First-principles data

r²SCAN gives YMgGa6 (No. 123) a formation energy of -0.27 eV per atom.

r²SCAN predicts that HfTiMoZn (P4mm) has a formation energy of -0.19 eV per atom.

r2SCAN+U+rVV10 gives Cs2KCr2Cl7 (I4/mmm) a formation energy of -1.84 eV per atom.

r²SCAN gives CsAsF6 (R-3) a formation energy of -2.67 eV per atom.

r²SCAN gives W3Mn8Al (No. 156) a formation energy of 0.06 eV per atom.

r2SCAN+rVV10 predicts that K2PbPuTe4 (P2/m) has a formation energy of -1.08 eV per atom.

r²SCAN gives BaPdUO6 (No. 163) a formation energy of -2.38 eV per atom.

r²SCAN predicts that Sr2UO2N2 (I4/mmm) has a formation energy of -2.34 eV per atom.

r²SCAN gives CaAg3Au (No. 107) a formation energy of -0.27 eV per atom.

r²SCAN gives Cu2Au4ZnIn (No. 166) a formation energy of -0.13 eV per atom.

r²SCAN gives CuInF5 (No. 15) a formation energy of -2.35 eV per atom.

r2SCAN+rVV10 predicts that CeBiNSe2 (No. 129) has a formation energy of -1.16 eV per atom.

r²SCAN gives Sc4OsHg3 (P4/mmm) a formation energy of -0.52 eV per atom.

r2SCAN+U gives Li2MgCoCl6 (No. 146) a formation energy of -1.76 eV per atom.

r²SCAN predicts that ScHfIrAu (No. 99) has a formation energy of -0.84 eV per atom.

r²SCAN predicts that LaMg3In4 (No. 123) has a formation energy of -0.31 eV per atom.